Simulation summary

formula; symmetry; system; theory; result
orthorhombic cadmium beryllium oxide (CdBe2O3); Cmc21; -; r2SCAN; "density 5.47 g/cm³; energy above competing phases 59 meV/atom; cohesive energy 5.21 eV/atom"
trigonal SnInSiSb; P3; -; r²SCAN+rVV10; "density 5.19 g/cm³; energy above competing phases 80 meV/atom; cohesive energy 3.45 eV/atom; states at Fermi level 0.05 per eV per atom"
HgGaTeSeI; Cm; -; r²SCAN+rVV10; "density 6.18 g/cm³; cohesive energy 2.45 eV/atom"
rhombohedral sodium copper telluride (NaCu3Te2); R3m; -; r²SCAN+rVV10; "density 6.14 g/cm³; energy above competing phases 55 meV/atom; cohesive energy 3.36 eV/atom"
LaMoN3; Pnma; no spin; r2SCAN; "density 7.01 g/cm³; cohesive energy 5.69 eV/atom"
hexagonal CaBi intermetallic; P63/mmc; non-spin-polarized; r2SCAN; "density 6.03 g/cm³; cohesive energy 3.12 eV/atom; states at Fermi level 0.042 per eV per atom"
cubic Sr2HgSn intermetallic; Fm-3m; -; r²SCAN+rVV10; "density 6.42 g/cm³; energy above competing phases -43 meV/atom; cohesive energy 2.78 eV/atom"
monoclinic calcium yttrium nickel fluoride (CaYNiF7); P21; -; r²SCAN+U; "density 4.19 g/cm³; energy above competing phases 43 meV/atom"